{"formula": "palladium(IV) oxide", "sg": "R-3m", "xc": "r²SCAN+rVV10", "calculated layer band gap [eV]": 1.78, "calculated layer least direct gap [eV]": 2.20}
{"formula": "NiMnTe2", "sg": "P21/c", "xc": "r²SCAN+rVV10", "calculated layer band gap [eV]": 0.00}